DFT results

Formula & Case & Theory & Remark & s-projected atomic spin population (PAW sphere) [electrons] & Atomic p spin population (PAW sphere) [electrons] & d-projected spin population within the atomic PAW sphere [electrons] \\
\hline
amorphous InGaZnO4 & In atom (neighbours O at 2.08, 2.12, 2.12, 2.16 and 2.39 Å; nearest metal Zn at 3.25 Å; 2.48 Å from the defect) at an O vacancy (charge +1; the missing O was bonded to 1 In, 1 Ga and 1 Zn; nearest metals Ga at 1.9 Å, Zn at 2.3 Å, In at 2.5 Å, Zn at 3.2 Å and In at 3.4 Å) & r2SCAN meta-GGA & a learned potential made the glass; it may ionize in a larger cell; this form is never the stable one in HSE06 & 0.008 & 0.003 & 0.001 \\